Computed values

compound  case  theory  remark  in-plane film stress, averaged over the two in-plane directions (tensile > 0) [GPa]
La+Nb co-substituted HfO$_{2}$ with the tetragonal P42/nmc structure (cation-site fractions: 6.25% La, 6.25% Nb)  coherent with the (001) plane of the polar phase at -2% biaxial strain, in its own most stable orientation, one SQS supercell (Hf$_{28}$La$_{2}$Nb$_{2}$O$_{64}$)  r2SCAN+rVV10  the tetragonal cell is distorted, and is tetragonal only on average  -4.9